H-Ge(111) surface with each top Ge atom singly terminated, etch step (*Ge)GeH2(OH) + HF(g) → *GeH + GeH2F(OH)(g) (HF breaking the last Ge-Ge back bond), computational cell spanning 1.25 nm² in the surface plane by RPBE//r²SCAN+rVV10 (remark: not checked against measurements) => E_ads = E(surface + reactant) − E(surface) − E(reactant) -0.29 eV, net energy change from isolated reactants to isolated products -0.34 eV, ΔE (separated reactants → adsorbed products) -0.06 eV, desorption energy E_des of the volatile product -0.28 eV
bixbyite In2O3, In-site La (La_In), 1 × 10²⁰ cm⁻³ defects in the +2 charge state on C2 indium sites, excluding phonon scattering by free carriers by r²SCAN + T-matrix and Boltzmann transport (remark: this method missed its lab check on dopants that give free carriers; the defect's scattering is probably a little low; rough, as an atom is too loosely held to be harmonic) => decrease in the lattice contribution to the thermal conductivity at 300 K 46 %, Δ(1/κ) at 300 K 63 m K/kW
amorphous ZrO2 film on amorphous SiO2, O atom (bonded to 1 Si at 1.63 Å and 2 Zr at 2.17 to 2.33 Å; 4.8 Å from the defect's centre; 0.1 Å into the amorphous ZrO2 from the interface) at an O vacancy (charge +2; 2.8 Å into the amorphous ZrO2 from the interface) in a stack by HSE06 ΔSCF (remark: atoms' shifts narrowly missed their lab check; one small model of the interface; includes a wider rearrangement of the stack; atoms move off their sites) => ΔEB(O 1s) relative to the same atom in the defect-free system 1.16 eV
silver-containing Σ = 5 (001) twist boundary in face-centred cubic Rh, GB solute coverage = 1.38 atoms nm⁻² by r2SCAN meta-GGA (remark: this method missed its lab check) => ΔE_seg of the lowest-energy segregation site vs. the most stable bulk Rh site (negative = favourable) -0.71 eV
4H-CSi [P6_3mc, No. 186], Be–O defect pair (Be_Si–O_i), 4H polytype, charge -1, spin 1/2, on the quasi-cubic site of Si, about Cs symmetry, nucleus: C with 4 Si at 1.86 to 1.90 Å, 2.83 Å from the atom with the most spin, mean of 2 alike by HSE06 hybrid DFT => ¹³C isotropic hyperfine parameter a_iso 17.8 MHz, dipolar ¹³C hyperfine coupling constant T (A∥ = a_iso + 2T) 2.91 MHz, spin density integrated over the atom's Voronoi cell 0.027 electrons, Ns↑ − Ns↓ in the atom's PAW sphere 0.003 electrons, p-orbital spin population in the atom's PAW sphere 0.013 electrons
VOCl3(g) + (CH3)3CNH2(g) → VO((CH3)3CNH)Cl2(g) + HCl(g) by transition-state theory with Eckart tunneling on r²SCAN-D4//ωB97X-D3(BJ) (remark: the same calculation in ωB97M-V missed its lab check on rates) => base-10 logarithm of the limiting high-pressure rate constant k∞ in cm³ molecule⁻¹ s⁻¹ at 100 °C -19.7, base-10 logarithm of the limiting high-pressure rate constant k∞ in cm³ molecule⁻¹ s⁻¹ at 200 °C -18.8, base-10 logarithm of the limiting high-pressure rate constant k∞ in cm³ molecule⁻¹ s⁻¹ at 300 °C -18.2, base-10 logarithm of the limiting high-pressure rate constant k∞ in cm³ molecule⁻¹ s⁻¹ at 400 °C -17.7
alpha-quartz O2Si [P3_221, No. 154], Si-site Ag (Ag_Si), spin-polarized, total moment 1 μB at charge state -2 and 0 μB at charge state -3, not the lowest-energy structure but a metastable one at charge state -3 by HSE06 hybrid DFT (remark: an unsure charge correction) => E(2-/3-) - E_VBM 6.22 eV, E_CBM - E(2-/3-) 1.60 eV
GaN(0001), with NH2 on three in four of the top Ga atoms and NH3 on the rest, O atom (in C5HF6O2, which has no bond to the surface; bonded to C; accepting an H bond from N; one of 2 alike) of reacted hexafluoroacetylacetone (enol) (split into C5HF6O2 (with no bond to the surface) and H (on N)), coverage 0.95 per nm² by r²SCAN+rVV10 (remark: the slab has an unscreened polarization field; other products may be lower) => internuclear distance of the oxygen-carbon bond 1.23 Å, H···acceptor distance of the hydrogen bond accepted from N 2.09 Å, vertical offset Δz from the highest non-H atom of the pre-adsorption surface 2.3 Å
amorphous In-Zn oxide (In:Zn = 2:1), O atom (bonded to 2 In and 2 Zn at 2.04 to 2.24 Å), defect-free, quenched sample 7 by HSE06 on r²SCAN geometries (remark: such values missed their lab check; a learned potential made the glass) => ¹⁷O quadrupole coupling constant (C_Q) 1.85 MHz
InGaZnO4 quenched into the amorphous state at 3 K ps⁻¹, Zn atom (bonded to 4 O; to 5 O without the defect; 3.70 Å from the defect) at an O vacancy holding two H (charge 0; as two H on metals; the missing O was bonded to 2 In and 2 Zn; nearest metals In at 2.0 Å, Zn at 2.0 Å, Zn at 2.2 Å, In at 2.7 Å and Ga at 3.3 Å) by r2SCAN meta-GGA (remark: such values missed their lab check; a learned potential made the glass) => nuclear quadrupole coupling constant C_Q of ⁶⁷Zn 29.7 MHz, asymmetry parameter of the nuclear quadrupole interaction 0.54
amorphous Ga-Zn oxide (Ga:Zn = 1:2), Ga atom (bonded to 4 O; 2.71 Å from the defect) at interstitial H (charge -1; as H on metal; nearest metals Zn at 1.7 Å, Zn at 1.7 Å, Zn at 2.6 Å, Ga at 2.7 Å and Zn at 2.7 Å) by r2SCAN meta-GGA (remark: such values missed their lab check; a learned potential made the glass; usually not the lowest form at this charge) => ⁷¹Ga C_Q 16.4 MHz, asymmetry parameter of the nuclear quadrupole interaction 0.19
zinc-blende GaAs [F-43m], N on As's site next to a vacancy of Ga, charge -3, C3v symmetry, local vibrational mode: the highest of 2, 2-fold degenerate by r2SCAN meta-GGA => kinetic energy distribution (KED) fraction for the N atom in the defect 0.92, kinetic energy fraction of the mode localised on the largest contributor of the 3 Ga neighbours at 1.93 Å from the defect N 0.03, 2nd highest kinetic energy distribution (KED) fraction among the 3 gallium atoms 1.93 Å from the defect's nitrogen 0.03, 3rd largest fractional contribution to the mode kinetic energy among the 3 Ga neighbors 1.93 Å away from the N of the defect 0.03
amorphous Ga-Zn oxide (Ga:Zn = 1:1), H atom (of a hydroxyl; nearest O at 0.984 and 1.81 Å; its O has Zn at 1.89 Å (which has 2 O), Zn at 1.97 Å (4 O)) at interstitial H (charge -1; as a hydroxyl; nearest metals Zn at 2.3 Å, Zn at 2.4 Å, Ga at 2.6 Å, Zn at 2.9 Å and Ga at 2.9 Å) by r2SCAN meta-GGA (remark: such values missed their lab check, which had only other elements; a learned potential made the glass; metals trap two of the electrons; includes a lasting rearrangement of the glass) => electric quadrupole coupling constant C_Q of the ²H nucleus 0.238 MHz, asymmetry parameter of the nuclear quadrupole interaction 0.03
the aqueous cleavage of the Si-Si bond of SiH3-SiH3 (a cluster model of silicon) by OH⁻, 2 further explicit waters, etchant at 1 mol/L, associative path by PBE0-D3(BJ)/SMD//B3LYP-D4 (remark: this method missed its lab check; in ωB97M-V/SMD it lies below a neighboring minimum, so is no barrier from that side) => ΔG(TS2, Si–Si cleavage) vs. separated reactants at 25 °C 29.4 kJ/mol
(110)-oriented NiF2 surface, reaction Ni* + F* + Zn(C2H5)2(g) → Ni(C2H5)* + ZnF(C2H5)(g) at a top Ni atom (originally bonded to 5 F), simulation cell with a 1.20 nm² cross-section parallel to the surface by RPBE//r²SCAN+rVV10 (remark: not checked against measurements) => ΔE_rxn for the ligand-uptake step 0.68 eV
clean Ru(0001) surface, band of the antisymmetric W-F stretch of F bonded to Ru and W (one mode per cell) at the reacting site after the step WF5* → WF4* + F* (earlier: WF6 dissociates at its bond to F), cell covering 1.0 square nanometres by DFT (PBEsol) (remark: such values missed their lab check in r2SCAN+rVV10; the product may have lower forms) => harmonic frequency 508 cm⁻¹